## otherwise H-covered Si(001)-2×1 with unrebonded SB steps, reaction C2H2(g) → C2H2* (addition to dangling bonds; one C atom bonds to each site) at two neighbouring atoms of a step's edge (bare Si and bare Si), 4.73 nm² cell
HSE06-D3(BJ)//r²SCAN+rVV10 results
remark: r2SCAN+rVV10 missed its lab check on barriers; a spin crossing wasn't calculated
activation energy from the adsorbed state: 0.04 eV
apparent barrier referenced to separated reactants: -0.95 eV
reverse barrier: 2.49 eV
ΔE‡_overall, largest rise from any state to a subsequent one: 0.04 eV

## F-terminated α-quartz SiO₂(0001) (9.7 F/nm²), etch step (*O)SiF3 + HF(g) + H2O(g) → *OH + H2O(g) + SiF4(g) (HF breaking the last Si-O back bond, with H2O as the proton's relay; once the site has reacted with 1 HF), periodic slab with a lateral area of 1.44 nm²
HSE06-D3(BJ)//r²SCAN+rVV10 results
remark: r2SCAN+rVV10 missed its lab check on barriers; a higher saddle may lie on the way; the saddle covers only a later part of the step
activation energy from the adsorbed state: 1.09 eV
ΔE‡ measured from the separated reactants: 0.37 eV
effective barrier (largest energy rise from an earlier to a later state along the pathway, including desorption): 1.09 eV